Simulation summary

gaseous GaMe2Br, name: bromodimethylgallium by binary-encounter-Bethe (BEB) theory on Hartree-Fock orbitals with an ωB97M-V threshold (remark: not checked against measurements) -> total ionization cross section at an incident electron energy of 10 eV 0.0330 Å², total ionization cross section at an incident electron energy of 12 eV 0.595 Å², total ionization cross section at an incident electron energy of 15 eV 2.08 Å², total ionization cross section at an incident electron energy of 20 eV 5.23 Å², total ionization cross section at an incident electron energy of 30 eV 9.21 Å², total ionization cross section at an incident electron energy of 50 eV 12.3 Å²
gaseous Ir(CO)2, name: dicarbonyliridium by binary-encounter-Bethe (BEB) theory on Hartree-Fock orbitals with an ωB97M-V threshold (remark: not checked against measurements; Hartree-Fock's electronic state may differ from DFT's) -> total ionization cross section at an incident electron energy of 10 eV 0.221 Å², total ionization cross section at an incident electron energy of 12 eV 0.908 Å², total ionization cross section at an incident electron energy of 15 eV 2.17 Å², total ionization cross section at an incident electron energy of 20 eV 4.08 Å², total ionization cross section at an incident electron energy of 30 eV 7.37 Å², total ionization cross section at an incident electron energy of 50 eV 10.2 Å²
gaseous Ge(SiMe3)Cl3, name: trichloro(trimethylsilyl)germane by binary-encounter-Bethe (BEB) theory on Hartree-Fock orbitals with an ωB97M-V threshold (remark: not checked against measurements) -> total ionization cross section at an incident electron energy of 10 eV 0.0163 Å², total ionization cross section at an incident electron energy of 12 eV 0.353 Å², total ionization cross section at an incident electron energy of 15 eV 2.42 Å², total ionization cross section at an incident electron energy of 20 eV 8.02 Å², total ionization cross section at an incident electron energy of 30 eV 15.9 Å², total ionization cross section at an incident electron energy of 50 eV 22.2 Å²
gaseous AsH2I, name: iodoarsine by binary-encounter-Bethe (BEB) theory on Hartree-Fock orbitals with an ωB97M-V threshold (remark: not checked against measurements) -> total ionization cross section at an incident electron energy of 10 eV 0.179 Å², total ionization cross section at an incident electron energy of 12 eV 1.18 Å², total ionization cross section at an incident electron energy of 15 eV 3.05 Å², total ionization cross section at an incident electron energy of 20 eV 5.72 Å², total ionization cross section at an incident electron energy of 30 eV 8.64 Å², total ionization cross section at an incident electron energy of 50 eV 10.2 Å²
gaseous Co(NH2)2, name: diamidocobalt by binary-encounter-Bethe (BEB) theory on Hartree-Fock orbitals with an ωB97M-V threshold (remark: not checked against measurements; its ionization threshold is unsure; Hartree-Fock's electronic state may differ from DFT's) -> total ionization cross section at an incident electron energy of 10 eV 0.142 Å², total ionization cross section at an incident electron energy of 12 eV 0.645 Å², total ionization cross section at an incident electron energy of 15 eV 1.53 Å², total ionization cross section at an incident electron energy of 20 eV 3.18 Å², total ionization cross section at an incident electron energy of 30 eV 5.56 Å², total ionization cross section at an incident electron energy of 50 eV 7.73 Å²
gaseous Ir(OAc), name: (acetato)iridium by binary-encounter-Bethe (BEB) theory on Hartree-Fock orbitals with an ωB97M-V threshold (remark: not checked against measurements; its ionization threshold is unsure; Hartree-Fock's electronic state may differ from DFT's; a ground state's spin is unsure) -> total ionization cross section at an incident electron energy of 10 eV 0.220 Å², total ionization cross section at an incident electron energy of 12 eV 0.830 Å², total ionization cross section at an incident electron energy of 15 eV 2.19 Å², total ionization cross section at an incident electron energy of 20 eV 4.86 Å², total ionization cross section at an incident electron energy of 30 eV 8.89 Å², total ionization cross section at an incident electron energy of 50 eV 12.4 Å²
gaseous GaH, name: gallium monohydride by binary-encounter-Bethe (BEB) theory on Hartree-Fock orbitals with an ωB97M-V threshold (remark: not checked against measurements) -> total ionization cross section at an incident electron energy of 10 eV 0.434 Å², total ionization cross section at an incident electron energy of 12 eV 0.969 Å², total ionization cross section at an incident electron energy of 15 eV 1.67 Å², total ionization cross section at an incident electron energy of 20 eV 2.71 Å², total ionization cross section at an incident electron energy of 30 eV 3.71 Å², total ionization cross section at an incident electron energy of 50 eV 4.25 Å²
gaseous RuCl2Br2, name: dibromodichlororuthenium by binary-encounter-Bethe (BEB) theory on Hartree-Fock orbitals with an ωB97M-V threshold (remark: not checked against measurements; Hartree-Fock's electronic state may differ from DFT's) -> total ionization cross section at an incident electron energy of 10 eV 0.0662 Å², total ionization cross section at an incident electron energy of 12 eV 0.430 Å², total ionization cross section at an incident electron energy of 15 eV 2.28 Å², total ionization cross section at an incident electron energy of 20 eV 6.55 Å², total ionization cross section at an incident electron energy of 30 eV 12.1 Å², total ionization cross section at an incident electron energy of 50 eV 16.5 Å²